Computed values

| Compound | Case | Method | Remark | Result |
|---|---|---|---|---|
| clean Cu(111) | reaction RuCp2 → C10H9Ru* + H* (by C-H scission; RuCp2 = bis(cyclopentadienyl)ruthenium) at a full inhibitor layer of butanethiol (bound by BuSH → C4H9S* + ½ H2; 6.1 per nm²), 1.48 nm² cell | rev-vdW-DF2//r2SCAN+rVV10 | not checked against measurements; a surface atom is drawn up, over an unknown barrier; from a constrained structure, not a true saddle | transition-state energy relative to the separated reactants 4.18 eV; transition-state energy relative to the adsorbed state 4.53 eV; ΔETS = ETS(with inhibitor) − ETS(without inhibitor), best site on each surface 3.71 eV |
| a-SiOₓ (x = 1.75, Si₄₀O₇₀ model) | reaction Si-Si + HF → Si-F + H-Si of one molecule with one Si-Si bond, at one 2.32 Å bond picked as typical, with the attacked Si bonded to 3 O and 1 Si, and the leaving Si to 2 O and 2 Si at angles of 106°, 106° and 117° to the bond | r2SCAN+rVV10 | barely checked against measurements; the glass is a bond-switching model; other bonds change too; probably about 0.2 eV too low, to judge by coupled cluster on molecules | transition-state energy relative to the gas-phase molecule and pristine glass 1.77 eV; activation energy Ea from the lowest-energy pre-reaction state at the bond 1.86 eV |